[DFT-PBEsol] GeSi4C (Imm2), neutral Si-on-Ge antisite defect, 30-atom supercell: average outward breathing displacement of the defect's nearest neighbours = -0.078 Å, maximum host-atom displacement Δr_max = 0.086 Å
[DFT-PBE] InBP2(11-20) (P3m1), 3.7 Å slab: nearest-neighbor distance averaged over all atoms = 2.042 Å, distance between the top and bottom atomic planes of the slab = 2.652 Å, separation of the closest pair of atoms = 1.879 Å
[DFT (LDA)] Mo3TlTe3(10-10) (P6_3/m), 8.4 Å slab (remark: doubtful: it includes the strain energy of another functional's geometry): surface formation energy = 0.18 J/m²
[DFT-PBE] Hf3Nb2Ga3 (P63/mcm), neutral Hf-on-Nb antisite, 32-atom cell, from the pure elements (remark: doubtful: it includes the strain energy of another functional's geometry): formation enthalpy = 0.38 eV
[PET-MAD-S 1.6 (machine-learned potential)] CuAl5(0 0 1) (P2/m), 6.7 Å slab: surface formation energy = 0.97 J/m²
[DFT-PBEsol] SnPbSi10Ge12 (P1), neutral Ge vacancy (site 6 of 12), 24-atom cell, from the pure elements (remark: doubtful: it includes the strain energy of another functional's geometry): formation enthalpy = 2.17 eV
[DFT-PBE] LuHf2Zr(11-20) (P-6m2), 4.8 Å slab: DOS within ~0.2 eV of E_F = 1.499 states/eV per atom
[DFT-r2SCAN] Pb2SnS2Se (Cm), (010) surface, 4.3 Å film: ionization energy = 4.84 eV
[DFT-PBEsol] h-BN-type magnesium oxide(0001), 6.3 Å slab: ionization energy = 5.60 eV; vs lab value: MgO (Fm-3m): ionisation energy = 6.7 eV (MIES)
[PBE0] Ga6P3AsSb2 (Pm): calculated maximum bandgap in the neighbourhood of the Fermi energy = 1.412 eV, calculated energy of the lowest unoccupied state relative to the highest occupied state = 1.412 eV
[DFT-PBEsol] lanthanum hexaboride (LaB6) (Pm-3m), Al incorporated on the B sublattice, 8.33% Al-doped: mean distance between the dopant and its 5 nearest neighbours = 2.026 Å, atomic volume change ΔΩ/Ω_0 = 10.77 %
[DFT-PBEsol] wurtzite magnesium telluride(11-20) (P6_3mc), 9.1 Å slab: electron affinity χ = 3.27 eV
[SCAN] In4GaSb5 (Imm2) (remark: doubtful: it includes the strain energy of another functional's geometry): formation energy per atom = -0.17 eV atom⁻¹
[DFT-PBEsol] Ge3Si (C2/m), (110) surface, 7.6 Å film, hydrogen-capped: ionization energy = 4.81 eV
[LAK] Hf3Ge2 (P4/mbm), Al substituting for Ge, 1 in 12 (remark: doubtful: it includes the strain energy of another functional's geometry): substitution energy = 0.66 eV
[DFT-PBEsol] Hf3Zr2N5 (C2/m), neutral N interstitial, 30-atom cell (remark: doubtful: it relaxed to a cell whose proportions differ from the given one's by over 8%): DOS within ~0.4 eV of E_F = 0.257 states/eV per atom
[MACE-MPA-0 (machine-learned potential)] NaCu4S3O (P3m1): max. Γ phonon freq. (computed cell) = 599.9 1/cm
[DFT-PBEsol] B2AlAsSb2(11-20) (P3m1), 7.6 Å slab: nearest-neighbor distance averaged over all atoms = 2.197 Å, distance between the top and bottom atomic planes of the slab = 6.611 Å, separation of the closest pair of atoms = 2.019 Å
[PBE+D4] Cd2ZnSTe2 (Imm2): calculated bandgap = 0.55 eV
[PBE+D3(BJ)] MgAl2 (P-3m1): DOS within ~0.2 eV of E_F = 0.357 states/eV per atom, average band velocity magnitude at E_F = 11.65 10⁵ m/s
[DFT (LDA)] LiBiSeTe (Pmn21), (100) surface, 8.9 Å film (remark: doubtful: it includes the strain energy of another functional's geometry): surface formation energy = 0.33 J/m²
[DFT-PBE] InGa3N4 (Pm), neutral Ga vacancy (site 3 of 3), 32-atom supercell: average outward breathing displacement of the defect's nearest neighbours = 0.262 Å, maximum host-atom displacement Δr_max = 0.305 Å
[DFT-PBE] Ga2NP (P3m1), neutral O interstitial, under -4.5% of biaxial strain in the (0001) plane, 36-atom cell, from the pure elements: formation enthalpy = -1.34 eV
[DFT-r2SCAN] antifluorite lithium sulfide(1 1 0) (Fm-3m), 8.1 Å slab: electron affinity χ = 1.47 eV